Computed values

According to PBEsol, zinc-blende ZnSe in F-43m (remark: doubtful) has a relative permittivity εr (electronic contribution, averaged over directions) of 7.459 and a mean long-wavelength refractive index of 2.731. As measured, it has an electronic permittivity of 6.1 (300 K) and a refractive index of 2.66 (at 588 nm).